Calculated properties

IrGe (space group R$\bar{3}$m, #166) / r²SCAN+SOC / density of states within about 0.2 eV of the Fermi level 0.474 states/eV per atom / mean Fermi velocity 5.973 10⁵ m/s
Zr3S4Te2 (space group P-3m1), at 1.5 GPa / HSE06 / density of states within about 0.2 eV of the Fermi level 0.145 states/eV per atom
VWRhPt (space group Pmmm, #47) / revTPSS / density of states within about 0.2 eV of the Fermi level 0.540 states/eV per atom / mean Fermi velocity 5.887 10⁵ m/s
Pt$_{3}$Al (space group Fm$\bar{3}$m, #225), on the lattice of Cu3Al / r2SCAN / density of states within about 0.2 eV of the Fermi level 0.434 states/eV per atom / mean Fermi velocity 5.107 10⁵ m/s
CaCu$_{2}$Ag$_{2}$ (space group I4/mmm, #139) / optB88-vdW / density of states within about 0.2 eV of the Fermi level 0.370 states/eV per atom
V2GeSn (space group Pmm2) / SOGGA11 / density of states within about 0.2 eV of the Fermi level 0.885 states/eV per atom
In4BAs5 (space group R3m) / r²SCAN+rVV10 / density of states within about 0.2 eV of the Fermi level 0.040 states/eV per atom
Mg$_{2}$WCu$_{3}$ (space group P4/mmm, #123), on the lattice of Mg2WRh3 / HSE06 / density of states within about 0.2 eV of the Fermi level 0.330 states/eV per atom
Zn$_{2}$Ge (space group Fm$\bar{3}$m, #225), on the lattice of Zn2Si / PBEsol / density of states within about 0.2 eV of the Fermi level 0.195 states/eV per atom / mean Fermi velocity 10.38 10⁵ m/s
Ca$_{3}$AgIn$_{2}$ (space group P4/mmm, #123) / LAK (remark: doubtful) / density of states within about 0.2 eV of the Fermi level 0.477 states/eV per atom
La$_{3}$AuGa$_{2}$ (space group P4/mmm, #123), -2.25% biaxial strain in the (001) plane, other dimensions held / r2SCAN / density of states within about 0.2 eV of the Fermi level 0.817 states/eV per atom / energy relative to the unstrained cell 10.74 meV/atom / mean in-plane stress, positive in tension -2.955 GPa
Y$_{3}$Sc$_{3}$CuSi$_{2}$ (space group P$\bar{6}$2m, #189) / r2SCAN / density of states within about 0.2 eV of the Fermi level 1.356 states/eV per atom
PtGeSi (space group F$\bar{4}$3m, #216) / PBEsol+SOC / density of states within about 0.2 eV of the Fermi level 0.459 states/eV per atom
Y3AuAl3Si2 (space group P-62m) / PBEsol / density of states within about 0.2 eV of the Fermi level 0.507 states/eV per atom / shear modulus (Hill average) 53.87 GPa / Young's modulus (Hill average) 136.1 GPa / elastic constant C11 142.3 GPa / elastic constant C12 72.65 GPa / elastic constant C13 63.57 GPa
ScMgLa2 (space group Pmm2) / HSE06 / density of states within about 0.2 eV of the Fermi level 1.109 states/eV per atom / mean Fermi velocity 2.588 10⁵ m/s
AgBaAs (space group P$\bar{6}$m2, #187) / PBEsol / density of states within about 0.2 eV of the Fermi level 0.116 states/eV per atom / shear modulus (Hill average) 30.86 GPa / Young's modulus (Hill average) 77.51 GPa / elastic constant C11 116.8 GPa / elastic constant C12 44.49 GPa / elastic constant C13 21.89 GPa